Simulation summary

[r2SCAN+U shifted to the HSE06 gap] CaCoP4O12 (C2/c): principal refractive index at 589 nm (45° from a) = 1.59, refractive index for 589 nm light polarised parallel to the b-axis = 1.61, refractive index (589 nm, 16° from c) = 1.62
[r2SCAN+rVV10 shifted to the HSE06 gap] C2H7BaO8P (P2_1/c): long-wavelength refractive index = 1.60, high-frequency dielectric constant = 2.55, refractive index n (λ = 589 nm) = 1.61, optical birefringence (λ → ∞) = 0.072, birefringence (λ = 589 nm) = 0.074, constringence = 67
[r²SCAN] ZrNbB3 (Cmcm): N(EF) = 0.15 per eV per atom
[r2SCAN+rVV10] Rb2GeAs2 (Ibam): electron effective mass along c = 0.51 mₑ, a-axis electron effective mass = 2.5 mₑ, electron m* (∥ b) = 9.2 mₑ
[r²SCAN] Mg2WCo5B2 (P4/mbm): N(EF) = 0.45 per eV per atom
[r²SCAN] RaY2PdO5 (P4/mbm): electron effective mass in the ab plane = 9.4 mₑ, electron effective mass along c = 1.7 mₑ
[r2SCAN+U] SrCo(AsO4)(OH) (P2_12_12_1): m*h,a = 2.4 mₑ
[r²SCAN] ScPdAuAl (F-43m): calculated E_gap with SO coupling = 0.00 eV; vs measured: band gap = 0 eV (LiMgPdSn type, a metal, no gap)
[r2SCAN+U shifted to the HSE06 gap] Li7Co5O12 (P-1): calculated onset–gap separation (E_onset − E_gap) = 0.07 eV, direct absorption edge (α = 10 μm⁻¹) = 3.19 eV, direct contribution to the absorption coefficient at 589 nm = 0.00 per μm, ideal solar conversion efficiency of a 0.5 micron thick PV cell without phonon-assisted absorption = 10.6 %
[r²SCAN] Ta4Co3 (P6/mmm): interband ε2 at 0.5 eV = 115, interband ε2 at 0.75 eV = 69, interband ε2 at 1 eV = 53, interband ε2 at 1.25 eV = 45, interband ε2 at 1.5 eV = 35, interband ε2 at 2 eV = 28
[r²SCAN] HfOSe (P2_13): me* = 1.10 mₑ
[r²SCAN] HfNb2Pd9 (I4/mmm): real part ε1 of the complex permittivity for 633 nm light = 15, Im(ε) at 633 nm = 27
[r²SCAN] Sr2CaPd3As4 (P-4m2): bare Drude plasma energy = 3.25 eV, smallest principal Drude plasma energy ħω_p = 1.62 eV, lowest plasmon excitation energy = 12.49 eV, localized surface plasmon resonance quality factor −ε1/ε2 at 633 nm = 0.15, solar absorptance of an opaque sample = 50 %, fraction of daylight transmitted by a 10-nm-thick film = 57 %
[r2SCAN+rVV10] Ba11Bi10 (I4/mmm): normalized volume derivative of the magnetic moment, (V/M)(dM/dV) = 0.55, bulk modulus under hydrostatic loading = 29.7 GPa
[r²SCAN] YRuIn (P2_1/m): NN Ru–In separation = 2.73 Å, NN Y–Ru separation = 2.95 Å
[r²SCAN] GdCuTeS (P2_1/c): size of the spin moment per gadolinium atom with spin-orbit interaction included = 6.96 μB